{"compound": "Zn₃Se₂Te", "space_group": "P3m1", "system": "neutral Te self-interstitial (Teᵢ), 48-atom cell, μ_i = μ_i(pure element)", "method": "r²SCAN+D3(BJ)", "formation energy [eV]": 3.5}
{"compound": "Sc₅AlN₆", "space_group": "Pmmm", "system": "neutral interstitial O atom (Oᵢ), 48-atom cell, μ_i = μ_i(pure element)", "method": "SevenNet-l3i5 (machine-learned potential)", "formation energy [eV]": 0.2}
{"compound": "FrCu₃S₂", "space_group": "P3̄m1", "system": "neutral interstitial Li atom (Liᵢ), 36-atom cell, μ_i = μ_i(pure element)", "method": "r²SCAN+D3(BJ)-ATM", "remark": "doubtful: it includes the strain energy of another functional's geometry", "formation energy [eV]": 0.5}
{"compound": "TiMo₂Si₂C₅", "space_group": "P3m1", "system": "neutral missing C atom (VC) (site 1 of 5), 40-atom cell, μ_i = μ_i(pure element)", "method": "r²SCAN", "formation energy [eV]": 1.0}
{"compound": "ZrTi₅C₆", "space_group": "P4/mmm", "system": "neutral missing C atom (VC) (site 3 of 4), 48-atom cell, μ_i = μ_i(pure element)", "method": "HSE", "remark": "doubtful: it includes the strain energy of another functional's geometry", "formation energy [eV]": 0.5}
{"compound": "Nb₁₀Ga₃Sn₃", "space_group": "P1", "system": "neutral missing Ga atom (VGa) (next to 2 Ga and 8 Nb), 32-atom cell, μ_i = μ_i(pure element)", "method": "PET-MAD-S 1.6 (machine-learned potential)", "formation energy [eV]": 3.3}
{"compound": "CaPt₃B", "space_group": "Pm", "system": "neutral B self-interstitial (Bᵢ), 30-atom cell, μ_i = μ_i(pure element)", "method": "LDA", "remark": "doubtful: it includes the strain energy of another functional's geometry", "formation energy [eV]": 0.1}
{"compound": "UCr6P4", "space_group": "P-6m2", "system": "neutral Cr-on-P antisite (9-fold site), 33-atom cell, from the pure elements", "method": "GGA-PBEsol", "formation energy [eV]": 3.0}
{"compound": "YbCu4Cd", "space_group": "F-43m", "system": "neutral Yb-on-Cd antisite, 24-atom cell, from the pure elements", "method": "r²SCAN", "remark": "doubtful", "formation energy [eV]": 0.3}
{"compound": "PdGeTe", "space_group": "P2₁3", "system": "neutral Te antisite on the Ge site (TeGe), 24-atom cell, μ_i = μ_i(pure element)", "method": "r²SCAN+SOC", "remark": "doubtful: it includes the strain energy of another functional's geometry", "formation energy [eV]": 0.1}
{"compound": "Zr₆MnIn₂", "space_group": "P6̄2m", "system": "neutral Mn antisite on the In site (MnIn), 27-atom cell, μ_i = μ_i(pure element)", "method": "PET-OMat-S (machine-learned potential)", "formation energy [eV]": 1.2}
{"compound": "MnPd2Ga", "space_group": "P4/mmm", "system": "neutral Pd-on-Ga antisite, 32-atom cell, from the pure elements", "method": "MACE-MPA-0 (machine-learned potential)", "formation energy [eV]": 0.2}
{"compound": "CuI₃", "space_group": "P1̄", "system": "neutral missing I atom (VI) (site 1 of 3), supercell size: 32 atoms, chemical potential limit: Cu-rich", "method": "GGA-PBEsol", "formation energy [eV]": 0.4}
{"compound": "ordered GaP₀.₅As₀.₅", "space_group": "P2₁/m", "system": "neutral missing Ga atom (VGa) (next to 1 As, 1 Ga and 2 P), 32-atom cell, μ_i = μ_i(pure element)", "method": "HSE", "remark": "doubtful: it includes the strain energy of another functional's geometry", "formation energy [eV]": 3.1}
{"compound": "Fe3Pd5", "space_group": "Cmmm", "system": "neutral Fe vacancy (next to 2 Fe and 10 Pd), 32-atom cell, Pd-rich", "method": "SOGGA", "remark": "doubtful: it includes the strain energy of another functional's geometry", "formation energy [eV]": 1.6}
{"compound": "SrMg4La", "space_group": "F-43m", "system": "neutral Mg interstitial, 24-atom cell, from the pure elements", "method": "GGA-PBEsol", "formation energy [eV]": 1.9}
{"compound": "YAuSi", "space_group": "P6₃mc", "system": "neutral missing Y atom (VY), 24-atom cell, μ_i = μ_i(pure element)", "method": "WC", "remark": "doubtful: it includes the strain energy of another functional's geometry", "formation energy [eV]": 4.2}
{"compound": "Mn₂GeI₆", "space_group": "P3̄1m", "system": "neutral interstitial Cu atom (Cuᵢ), 27-atom cell, μ_i = μ_i(pure element)", "method": "MACE-MPA-0 (machine-learned potential)", "remark": "not the ground state; doubtful: it includes the strain energy of another functional's geometry", "formation energy [eV]": 1.5}
{"compound": "InGa₅Sb₆", "space_group": "P1", "system": "neutral Ga antisite on the Sb site (GaSb) (site 3 of 6), 24-atom cell, μ_i = μ_i(pure element)", "method": "GGA-PBEsol", "remark": "doubtful", "formation energy [eV]": 0.9}
{"compound": "HfZrCN", "space_group": "P3m1", "system": "neutral N vacancy (next to 6 Zr), 32-atom cell, from the pure elements", "method": "HSE", "remark": "doubtful: it includes the strain energy of another functional's geometry", "formation energy [eV]": 2.7}
{"compound": "ScPdZn₄", "space_group": "F4̄3m", "system": "neutral missing Zn atom (VZn), 24-atom cell, μ_i = μ_i(pure element)", "method": "HSE", "remark": "doubtful: it includes the strain energy of another functional's geometry", "formation energy [eV]": -0.2}
{"compound": "Ca₂Pd₆Ge₃", "space_group": "P31m", "system": "neutral missing Pd atom (VPd) (10-fold site), 33-atom cell, μ_i = μ_i(pure element)", "method": "r²SCAN", "formation energy [eV]": 1.4}
{"compound": "Sr₃InO", "space_group": "Pmma", "system": "neutral missing Sr atom (VSr) (9-fold site), 30-atom cell, μ_i = μ_i(pure element)", "method": "r²SCAN", "formation energy [eV]": 2.3}
{"compound": "Au₂AgTe₄", "space_group": "C2/c", "system": "neutral interstitial N atom (Nᵢ), 28-atom cell, μ_i = μ_i(pure element)", "method": "PET-OMat-S (machine-learned potential)", "formation energy [eV]": 1.9}